gaseous WCl3(NH2)⁺, doublet, cation of: amidotrichlorotungsten by ωB97X-D3(BJ) => shortest central atom–ligand distance d(W–Cl) 2.188 angstrom, largest W–Cl separation between centre and ligand 2.194 angstrom, W–N distance 1.864 angstrom, minimum Cl-W-Cl angle 110 deg, largest ∠Cl–W–Cl 117 deg, θ(Cl–W–N) 106 deg
gaseous WCl5(NH2)⁻, doublet, anion of: amidopentachlorotungsten by ωB97X-D3(BJ) => shortest central atom–ligand distance d(W–Cl) 2.338 angstrom, largest W–Cl separation between centre and ligand 2.410 angstrom, W–N distance 1.926 angstrom, minimum Cl-W-Cl angle 86 deg, largest ∠Cl–W–Cl 173 deg, smallest Cl–W–N bond angle 86 deg
gaseous WCl4Br⁺, singlet, cation of: bromotetrachlorotungsten by ωB97X-D3(BJ) => shortest central atom–ligand distance d(W–Cl) 2.200 angstrom, largest W–Cl separation between centre and ligand 2.233 angstrom, W–Br distance 2.322 angstrom, smallest Br–W–Cl bond angle 92 deg, maximum Br–W–Cl valence angle 118 deg, minimum Cl-W-Cl angle 89 deg